Calculated properties

Task: estimate the HSE06 result for Ra2CdSeO6 [#225] (lattice parameters set to Ra2ZnSeO6 values).
Answer: calculated minimum direct band gap 1.938 eV

Q: What does sX-LDA give for In2Ga2As3Sb [#156] (+1% isotropic strain within the (0001) plane)?
A: The calculated band gap E_g is 0.00 eV.

Task: estimate the r2SCAN result for Sr3AlPO3 [P63/mmc] (remark: without LO-TO splitting).
Answer: maximum zone-center phonon frequency (no LO-TO splitting) 959 1/cm

Q: What does r2SCAN give for CdZrAg [#194]?
A: The calculated band gap E_g is 0.00 eV.

Q: What does PBEsol give for ScAgSe2 [#160]?
A: The lowest optical-branch frequency at the BZ center (negative for an imaginary mode) is 56.09 1/cm, the average electronic part of the relative permittivity is 10.49 and the directionally averaged long-wavelength refractive index is 3.239.

Task: estimate the PBEsol result for YTlTe2 [R-3m] (remark: without LO-TO splitting).
Answer: maximum zone-center phonon frequency (no LO-TO splitting) 176 1/cm

Task: estimate the PET-OMat-S (machine-learned potential) result for CrAl3 [#139] (remark: not the ground state; without LO-TO splitting).
Answer: maximum zone-center phonon frequency (no LO-TO splitting) 375 1/cm

Task: estimate the TPSSh result for In2TiF6 [C2/m] (+1.5% shear strain between [001] and [010]).
Answer: calculated minimum direct band gap 2.192 eV

Task: estimate the r2SCAN result for Mg2AlGa3O8 [#166].
Answer: static dielectric constant ε_0 9.2

Task: estimate the LDA result for GeSe [#31] (remark: doubtful).
Answer: lowest optical-branch frequency at the BZ center (negative for an imaginary mode) -29.15 1/cm

Task: estimate the GFN1-xTB (tight binding) result for Ga4P2AsSb [P3m1] (on the lattice of Al4P2AsSb) (remark: without LO-TO splitting).
Answer: maximum zone-center phonon frequency (no LO-TO splitting) 373 1/cm

Task: estimate the r²SCAN+rVV10 result for ZnIn2SnN4 [#82] ([100]–[001] shear strain: +2.25%).
Answer: energy relative to the unstrained structure 2.089 meV atom⁻¹ and shear stress τ 2.066 GPa